* LiRuIn2 [Fm-3m], +3% biaxial strain in the (110) plane: PBE density of states N(E) averaged over approximately EF ± 0.2 eV 0.548 states/eV per atom, Fermi-surface average of vF 5.921 10⁵ m/s, strain-induced change in total energy 17.41 meV atom⁻¹, mean in-plane stress σ∥ (positive = tensile) 4.858 GPa
* CsCNS [Pnma], -0.5% biaxial strain in the (001) plane: HSE06@PBE calculated lowest direct bandgap 5.394 eV
* CaAgCoAs2 [I-4m2], -0.5% biaxial strain in the (001) plane: PBE cell length a 4.163 angstrom, lattice parameter c 11.03 angstrom, density 6.201 g/cm³, mean NN distance 2.674 angstrom, smallest first-neighbour distance of cobalt 2.538 angstrom, longest Co–X distance (X = first-shell neighbor) 2.538 angstrom
* Ba2HfZrO6 [Fm-3m], +1% biaxial strain in the (001) plane: PBEsol electron effective mass 0.48 m_0